Within DFT (r2SCAN), Zr₂BBi in #194 is found to have a R(450 nm) of 46 %, a R(550 nm) of 55 %, a R(633 nm) of 57 % and a R(650 nm) of 57 %. Within r²SCAN shifted to the HSE06 gap, RaScF₅ in #63 is found to have a lowest photon energy with direct absorption coefficient α_dir ≥ 1 μm⁻¹ of 7.95 eV, a calculated absorption threshold measured from the band-gap energy of 0.27 eV, a lowest photon energy with direct absorption coefficient α_dir ≥ 10 μm⁻¹ of 8.32 eV, an optical absorption coefficient for vertical transitions at a wavelength of 589 nm of 0.00 per μm and a maximum theoretical PV efficiency for a 0.5-micrometer-thick absorber (direct absorption only) of 0.0 %. Ca₂CoSbO₆ in #11 was studied in r²SCAN+U shifted to the HSE06 gap, where its lowest photon energy with direct absorption coefficient α_dir ≥ 1 μm⁻¹ equals 3.10 eV, its calculated absorption threshold measured from the band-gap energy equals 0.00 eV, its lowest photon energy with direct absorption coefficient α_dir ≥ 10 μm⁻¹ equals 3.12 eV, its optical absorption coefficient for vertical transitions at a wavelength of 589 nm equals 0.00 per μm and its maximum theoretical PV efficiency for a 0.5-micrometer-thick absorber (direct absorption only) equals 3.5 %. Cu₃NiBr₈ in #12 was studied in hybrid DFT (HSE06), where its calculated E_g equals 1.76 eV. Within DFT (r2SCAN), ErNi₂Al₃ in #191 is found to have a bare conduction-electron plasma energy E_p of 4.13 eV, a smallest principal value of unscreened ħω_p of 3.69 eV, a lowest volume plasmon energy E_p of 15.82 eV, a −ε_1/ε_2 at 633 nm of 0.03, an α_s (opaque sample) of 39 % and a visible light transmittance of a 10 nm film of 31 %. K₂NaSnF₈ in #10 was studied in hybrid DFT (HSE06), where its largest absolute integrated magnetization in any F atomic sphere equals 0.48 μ_B. RbLuCuSe₃ in #63 was studied in r²SCAN+rVV10, where its Lu 5d projected DOS at the Fermi level (states/eV per Lu atom) equals 0.13, its Lu 4f projected DOS at the Fermi level (states/eV per Lu atom) equals 0.020, its Cu 3d projected DOS at the Fermi level (states/eV per Cu atom) equals 1.06 and its Se 4p projected DOS at the Fermi level (states/eV per Se atom) equals 0.99. Within DFT (r2SCAN), Rh₂CuSb in #225 is found to have an interband ε_2 at 3 eV of 11 and an interband ε_2 at 5 eV of 8.1. Within DFT (r2SCAN), Heusler LuCu₂In is found to have a CIE L* of 78, an a* of -4, a colour coordinate b* of 10 and a CIELAB chroma C* of 11. Ba₂Ag₄Sn₃Ge in #115 was studied in DFT (r2SCAN), where its avg. Bader charge (Ba) equals 1.29 e, its avg. Bader charge (Ag) equals -0.47 e, its avg. Bader charge (Sn) equals -0.13 e and its avg. Bader charge (Ge) equals -0.31 e. Within DFT (r2SCAN), Cs₄Cd₂PbSn in #38 is found to have a ΔH_f of -0.29 eV atom⁻¹. Tl2Ni3S4 in Fmmm was studied in DFT (r2SCAN), where its occupation n_6s per Tl atom equals 1.9, its thallium 6s band centre (filled states only, valence band top at zero) equals -5.02 eV, its occupation n_6p per Tl atom equals 1.0, its occupation n_3d per Ni atom equals 8.7, its nickel 3d band centre (filled states only, valence band top at zero) equals -1.63 eV and its occupation n_3p per S atom equals 4.6.